tetragonal FeW5 [P4/mmm] was studied in hybrid DFT (HSE06), where its formation energy from the elements equals 0.1 eV atom⁻¹.
tetragonal AsYZr [P4/nmm] was studied in SCAN, where its formation energy from the elements equals -1.1 eV atom⁻¹.
rhombohedral Cd3S4TeZn2 [R3m] was studied in DFT (PBEsol), where its formation energy from the elements equals -0.6 eV atom⁻¹.
Sn5Se3Te2 [C2/m] was studied in DFT (LDA) (remark: doubtful: it includes the strain energy of another functional's geometry), where its formation energy from the elements equals -0.4 eV atom⁻¹.